Calculated properties

At the r²SCAN+rVV10 and r²SCAN level, AgBSe<sub>2</sub> in C2/m shows a strongest infrared line of 771 cm-1, a strongest infrared line's intensity of 936 km/mol, a total infrared intensity of 1051 km/mol and a highest polar longitudinal frequency of 819 cm-1.
According to r²SCAN + SOC, Ba2YGaTe5 in Cmc21 (remark: The undoped crystal's own electrons and holes change the coefficient by 10 μV/K or more up to 10¹⁸ per cm³ at 600 K and up to 10¹⁹ at 900 K, and the second set's often at heavier doping and lower temperature too. Those values, of which some even have their sign reversed, hang on the gap, and on giving electrons and holes the same relaxation time. r2SCAN usually makes a gap too narrow. HSE06 gives these bands a gap of 0.82 eV) has a undoped Seebeck coefficient (300 K) of -331 μV/K, a undoped Seebeck coefficient (600 K) of -215 μV/K and a undoped Seebeck coefficient (900 K) of -171 μV/K.
According to r2SCAN meta-GGA, As<sub>2</sub>CaMg<sub>2</sub> in P-3m1 has a vibrational free energy (50 K) of 35 meV/atom, a vibrational free energy (100 K) of 32 meV/atom, a vibrational free energy (200 K) of 16 meV/atom, a vibrational free energy (298 K) of -11 meV/atom, a vibrational free energy (600 K) of -134 meV/atom and a vibrational free energy (1000 K) of -358 meV/atom.
At the r²SCAN + SOC level, holes in B<sub>2</sub>S<sub>4</sub>Sn in Cccm shows a Seebeck coefficient at 900 K (doping 1e+18 per cm³) of 685 μV/K, a Seebeck coefficient at 900 K (doping 1e+19 per cm³) of 486 μV/K, a Seebeck coefficient at 900 K (doping 1e+20 per cm³) of 290 μV/K and a Seebeck coefficient at 900 K (doping 1e+21 per cm³) of 106 μV/K.